First-principles data

Within HSEsol, the (110) surface of Co2Pd2Ni (I4mm) (7.4 Å film) is found to have a net magnetization of 1.11 μB per atom.
Within hybrid DFT (HSE06), the (001) surface plane of CrBr<sub>2</sub> (chromium bromide) (P4<sub>2</sub>/mnm, No. 136) (7.5 Å film) is found to have a net magnetization of 1.33 μB per atom.
The (111) surface plane of intermetallic Fe<sub>3</sub>Sn (Pm-3m, No. 221) (4.3 Å film) was studied in DFT-LDA, where its net magnetization equals 1.80 μB per atom.
Within v2-sregTM, MnRuRhSi (manganese ruthenium rhodium silicide) (F-43m, No. 216) is found to have a net magnetization of 1.00 μB per atom.
Mg2VI6 (C2/m) was studied in HSE12, where its net magnetization equals 0.33 μB per atom.
The (100) surface of Ba2MnB2O6 (C2/m) (12.5 Å film) was studied in HISS (remark: not the ground state), where its net magnetization equals 0.45 μB per atom.
Co<sub>2</sub>Mn<sub>2</sub>SiGe (Pmn2<sub>1</sub>, No. 31) was studied in GAM, where its net magnetization equals 1.31 μB per atom.
A two-dimensional structure of MnS<sub>2</sub>O<sub>6</sub>F<sub>2</sub> (P-3, No. 147) (1 layer) was studied in r2SCAN+D3(BJ), where its net magnetization equals 0.45 μB per atom.
Within hybrid DFT (HSE06), the (10-10) surface plane of CdCo<sub>2</sub>F<sub>6</sub> (cadmium cobalt fluoride) (P-31m, No. 162) (4.5 Å film) is found to have a net magnetization of 0.67 μB per atom.
The (100) surface plane of intermetallic Mn<sub>2</sub>Fe<sub>3</sub>Ni<sub>2</sub> (C2/m, No. 12) (14.8 Å film) was studied in DFT (r2SCAN) (remark: not the ground state), where its net magnetization equals 2.28 μB per atom.
Within DFT-LDA, a two-dimensional structure of CrPS<sub>3</sub>Te (C2/m, No. 12) (1 layer) is found to have a net magnetization of 0.50 μB per atom.
Within SOGGA, Rb<sub>2</sub>LiTiCl<sub>6</sub> (rubidium lithium titanium chloride) (P-3m1, No. 164) is found to have a net magnetization of 0.10 μB per atom.
Within HSE03, the (001) surface plane of intermetallic NbV<sub>2</sub>Ga<sub>2</sub> (C2/m, No. 12) (4.8 Å film) is found to have a net magnetization of 0.79 μB per atom.
Within PBEsol+SOC, the (110) surface plane of PuSb<sub>2</sub> (plutonium antimonide) (Cmce, No. 64) (4.3 Å film) is found to have a net magnetization of 1.57 μB per atom.
Within AM05, the (110) surface of CoPt4Ni (P4/mmm) (3.8 Å film) is found to have a net magnetization of 0.65 μB per atom.
Within HSEsol, the (001) surface of FeZn2 (I41/amd) (16.3 Å film) is found to have a net magnetization of 0.90 μB per atom.
Within HSE12s, the (100) surface plane of Zr<sub>3</sub>Cr<sub>2</sub>N<sub>5</sub> (zirconium chromium nitride) (C2/m, No. 12) (8.8 Å film) is found to have a net magnetization of 0.70 μB per atom.
intermetallic FePd<sub>2</sub>Ni<sub>5</sub> (I4/mmm, No. 139) was studied in DFT (PBEsol), where its net magnetization equals 0.80 μB per atom.
Within SOGGA, the (100) surface plane of CuSr<sub>2</sub>Ge<sub>2</sub>O<sub>7</sub> (P-42<sub>1</sub>m, No. 113) (12.4 Å film) (remark: doubtful: the run may have ended in a false, metastable or unconverged electronic or spin state) is found to have a net magnetization of 0.05 μB per atom.
Within DFT (PBEsol), the (001) surface plane of VNbO<sub>4</sub> (vanadium niobium oxide) (I4<sub>1</sub>/a, No. 88) (7.6 Å film) is found to have a net magnetization of 0.33 μB per atom.
The (11-20) surface of Pt3Ni4 (R-3m) (4.0 Å film) was studied in DFT (r2SCAN), where its net magnetization equals 0.79 μB per atom.
The (10-10) surface of MnHfSb2 (P-3m1) (3.4 Å film) was studied in BLYP, where its net magnetization equals 0.76 μB per atom.
The (100) surface plane of Sc<sub>2</sub>V<sub>3</sub>O<sub>8</sub> (scandium vanadium oxide) (C2/m, No. 12) (9.9 Å film) was studied in DFT (PBEsol), where its net magnetization equals 0.38 μB per atom.
Within DFT (PBEsol), intermetallic ScCoCuIn (F-43m, No. 216) (remark: doubtful) is found to have a net magnetization of 0.04 μB per atom.